| crystal | symmetry | system | theory | remark | result | observed |
|---|---|---|---|---|---|---|
| CaMgF$_{4}$ | Cmmm, no. 65 | uniaxial [100] strain of +1.2% | PBE | - | average volume per atom 13.9 Å3/atom | - |
| Mo$_{6}$SnAs | Pm$\bar{3}$, no. 200 | - | PET-OMAD-S (machine-learned potential) | - | formation enthalpy -0.02 eV/atom | - |
| BC2N | Pmm2 | +4.5% uniaxial strain along [010], other dimensions held | HSE06@PBE | - | computed bandgap energy 2.52 eV | unstrained BC2N (phase not stated): band gap 2.0 eV |
| Sr$_{3}$VMoO$_{7}$ | I4mm, no. 107 | - | MACE-MPA-0 (machine-learned potential) | - | elastic stiffness constant C$_{44}$ 56.04 GPa | - |
| SiC | P3m1 | - | TPSS | - | DOS near E$_{F}$ (about ±0.4 eV) 0.110 states/eV per atom | - |
| In$_{3}$SbSeTe$_{5}$ | Cm, no. 8 | - | PET-OMAD-S (machine-learned potential) | without LO-TO splitting | highest optical phonon frequency at Γ 169 1/cm | - |
| SbPbS$_{2}$ | P6$_{3}$/mmc, no. 194 | - | PET-OMAD-S (machine-learned potential) | without LO-TO splitting | highest optical phonon frequency at Γ 321 1/cm | - |
| YRu$_{2}$Si$_{2}$ | I4/mmm, no. 139 | - | PBEsol | - | DOS near E$_{F}$ (about ±0.2 eV) 0.506 states/eV per atom | - |